Simulation summary

CaLa3Se4 in Cmmm
functional: optB88-vdW
mean density of states in a window of roughly ±0.2 eV centred on E_F: 0.456 states/eV per atom
Voigt–Reuss–Hill shear modulus: 32.61 GPa
Young's modulus (Voigt–Reuss–Hill average): 84.03 GPa
Poisson's ratio (Voigt–Reuss–Hill average): 0.289
speed of sound (longitudinal, polycrystalline): 4.389 km/s
S-wave velocity of the polycrystalline material: 2.393 km/s

VCu₇Ge₂ in I4/mmm, keeping the VPt₇Ge₂ lattice
functional: DFT (PBEsol)
mean NN distance: 2.587 angstrom
mean distance between the Cu site and its first-shell neighbors: 2.681 angstrom

Ta₃W₃Ti₂ in Immm
functional: MACE-MPA-0 (machine-learned potential)
V/N: 17.0 A^3/atom

Rh₅RuAl₆ in Cmmm
functional: DFT (PBEsol)
lowest ω_opt(Γ) (< 0 if imaginary): 139.7 cm-1